PET-OMAD-S (machine-learned potential) gives ordered Hf0.5Ti2.5MoGa2 [C2/m] (+1.6% biaxial strain in the (001) plane) (remark: without LO-TO splitting) an ω_max(Γ) of 291 cm⁻¹. WC gives ordered Cs0.5Na0.5SnSb [P-3m1] (remark: without LO-TO splitting) an ω_max(Γ) of 145 cm⁻¹.